Simulation summary

Crystal & Symmetry & System & Method & Remark & Result \\
\hline
TaNiSi & P-62m & neutral Si vacancy (next to 3 Ni and 6 Ta), 27-atom cell, from the pure elements & PBEsol & - & defect formation energy 3.1 eV \\
Cs2ZnSnTeSe3 & Cm & - & PBEsol & - & mean electron mass 0.48 electron masses \\
La-Y-Hf compound La2Y2Hf3 & Amm2, #38 & - & HSE06 & - & energy of formation 0.2 eV per atom \\
orthorhombic CsPbCl3 & Pnma, #62 & neutral Kr in an interstitial position, periodic cell with 40 atoms & DD-r²SCANH & - & calculated widest gap near the Fermi level 4.622 eV; calculated gap between filled and empty levels 4.622 eV \\
zirconium platinum selenide (ZrPtSe4) & C2/m, #12 & - & rev-vdW-DF2 & doubtful & mean electron mass 0.51 electron masses \\
Hf2SnGeO8 & Cmm2, #35 & - & DD-r²SCANH+SOC & - & calculated widest gap near the Fermi level 5.397 eV; calculated gap between filled and empty levels 5.397 eV \\
Ni-Au-Sn compound Ni5AuSn2 & Ama2, #40 & neutral Au vacancy, 48-atom cell, chemical potentials of the pure elements & PBEsol & - & defect formation energy 0.3 eV \\
TlIO3 & R3m, #160 & neutral I vacancy, periodic cell with 45 atoms & HSE06 & doubtful & calculated widest gap near the Fermi level 2.103 eV \\
Fe-Co-Ni compound Fe6Co5Ni & P-3m1, #164 & - & LDA & - & density of states within about 0.4 eV of the Fermi level 1.078 states/eV per atom; spin polarisation near the Fermi level -68.70 %; largest spin moment on one atom 2.713 μB \\
NaBa2RuO6 & Fm-3m & (110) surface, 5.8 Å film & HISS & - & calculated band gap 1.8 eV \\
ytterbium indium carbide (Yb3InC) & Pm-3m, #221 & Ge atom occupying a C lattice site, 1 out of 7 & r2SCAN & doubtful & lattice constant a 4.967 Å; mean distance from the doped site to its 6 nearest neighbours 2.716 Å \\
scandium carbide (Sc2C) & P-3m1, #164 & (11-20) slab, 9.9 Å slab & HSE06 & doubtful: it includes the strain energy of another functional's geometry & surface energy 1.7 J/m² \\
TaGa2Al & - & (100) film, about 11 Å thick ({110} on the underlying tetragonal axes) & N12 & - & density of states within about 0.2 eV of the Fermi level 0.403 states/eV per atom \\
L12 Ag3In & - & (311) slab, 7.5 Å slab & rMS-RPBEl & - & work function 4.1 eV \\
Y4C2Te & R-3m, #166 & - & PET-MAD-S 1.6 (machine-learned potential) & - & shear modulus (Hill average) 37.34 GPa; Young's modulus (Hill average) 93.16 GPa; elastic constant C11 127.1 GPa; elastic constant C12 23.72 GPa; elastic constant C13 29.33 GPa; elastic constant C33 135.3 GPa \\
Ca2Pt3NiGe4 & P-4m2 & neutral Pt vacancy (4-fold site), 30-atom cell, from the pure elements & r²SCAN+rVV10 & - & defect formation energy 1.6 eV \\
zirconium titanium telluride (ZrTi2Te4) & C2/m, #12 & - & PBEsol & - & calculated band gap 0.0 eV \\
lanthanum gold gallium antimonide (La2Au4Ga3Sb) & P-4m2, #115 & neutral native Ga interstitial, 30-atom cell, chemical potentials of the pure elements & BEEF-vdW & doubtful: it includes the strain energy of another functional's geometry & defect formation energy 1.8 eV \\
RbNaMgO2 & - & (001) film, about 9 Å thick (on the ordered crystal's own axes), with Cs for the outermost Rb & PBEsol & - & electron affinity 1.6 eV \\
Ca2ZnO3 & Immm & (010) surface, 14.0 Å film & LDA+U & - & electron affinity 1.8 eV \\
Ta-Mo compound Ta13Mo3 & Amm2, #38 & neutral He in an interstitial position, supercell of 32 atoms, under tantalum-rich conditions & PET-OMAD-S (machine-learned potential) & - & defect formation energy 3.7 eV \\
AsP & R-3m & sheet, 1 layer & rVV10 & doubtful & ionization potential 5.7 eV \\
Co-Pt compound Co2Pt & Pnma, #62 & (100) slab, 5.1 Å slab & PBEsol & - & net moment 1.4 μB per atom \\
Pd4Pt4SiGe3 & I4mm & - & r2SCAN & - & density of states within about 0.4 eV of the Fermi level 0.190 states/eV per atom; highest zone-centre vibration of the computed cell 403.2 cm⁻¹; energy of mixing from PdPtGe and PdPtSi in the P4/nmm structure 1.257 meV/atom \\